- a-SiO2 with a surface OH coverage of 4.1 per nm², reaction O-[C5H13O2Si]* + MoO2Cl2 → O-MoOCl2(O[C5H13O2Si])* at a full inhibitor layer of trimethoxy(propyl)silane (bound by Si(nPr)(OMe)3 + H* → SiC5H13O2* + CH4O; 2.8 per nm²), 10 Pa gas pressure, 1.45 nm² cell: transition-state theory on HSE06-D3(BJ)//r2SCAN+rVV10 (remark: not checked against measurements; one patch of a glass that a learned potential made; the product can fall back, so it assumes a further step that takes 1 s; the slab has a lower form; with estimated vibrations) log10 of the net rate per site in s⁻¹ at 250 °C, for this reaction in the absence of competing ones -10.9, log10 of the net rate per site in s⁻¹ at 400 °C, for this reaction in the absence of competing ones -11.7, log10 of the net rate per site in s⁻¹ at 550 °C, for this reaction in the absence of competing ones -12.2
- NH2/NH-terminated amorphous Si3N4 (4.3 NH2/nm², 4.3 NH/nm²), reaction [C2H3O2]* + MoOF4 → F* + [C2H3O2]MoOF3 at a full inhibitor layer of acetic acid (bound by AcOH + NH2* → C2H3O2* + NH3; 4.3 per nm²), 10 Pa gas pressure, 1.16 nm² cell: transition-state theory on optB88-vdW//r2SCAN+rVV10 (remark: not checked against measurements; a higher saddle may lie on the way; an unconfirmed saddle; its edge-sharing tetrahedra may be unusually reactive; its electronic state is in doubt; one patch of a glass that a learned potential made; the by-product is still bonded; the slab has a lower form; with estimated vibrations) log10 of the net rate per site in s⁻¹ at 250 °C, for this reaction in the absence of competing ones -5.3, log10 of the net rate per site in s⁻¹ at 400 °C, for this reaction in the absence of competing ones -3.7, log10 of the net rate per site in s⁻¹ at 550 °C, for this reaction in the absence of competing ones -2.8